Simulation summary

| crystal | system | theory | remark | energy difference from the polar Pca2_1 phase, E − E(Pca2_1) [meV per formula unit] |
|---|---|---|---|---|
| monoclinic (P21/c) HfO2 with Al on 18.8% of the cation sites and compensating vacancies on 4.69% of the O sites | stress-free, one quasi-random Hf26Al6O61 cell | r²SCAN | not checked against measurements; the polar phase is strongly distorted | -92.1 |
| charge-compensated Mn-doped tetragonal ZrO$_{2}$ (P42/nmc) with Mn on 3.12% of cation sites and vacancies on 1.56% of O sites | zero external stress, random alloy modelled by one Zr$_{31}$MnO$_{63}$ SQS | r²SCAN | the same calculation in r2SCAN+rVV10 missed its lab check | 22.1 |
| monoclinic P21/c Hf$_{0.5}$Zr$_{0.5}$O$_{2}$ with 6.25% cation-site Ca doping and 3.12% of O sites vacant for charge compensation | zero external stress, random alloy modelled by one Hf$_{15}$Zr$_{15}$Ca$_{2}$O$_{62}$ SQS | r²SCAN | not checked against measurements | -40.8 |
| Hf$_{0.5}$Zr$_{0.5}$O$_{2}$ in the tetragonal P42/nmc structure with Ga replacing 3.12% of the cations and F replacing 1.56% of the anions | zero external stress, random alloy modelled by one Zr$_{16}$Hf$_{15}$GaO$_{63}$F SQS | r²SCAN | the same calculation in r2SCAN+rVV10 missed its lab check; the tetragonal cell has distorted in this method | 38.7 |